trigonal Nb4SeS7 (P3m1) by MACE-MPA-0 (machine-learned potential) (remark: doubtful: it includes the strain energy of another functional's geometry) -> formation energy -0.95 eV per atom
monoclinic NiGeP3 (Cc), (010) facet, 15.8-Å-thick slab by r2SCAN+rVV10 -> E_surf 1.02 J/m²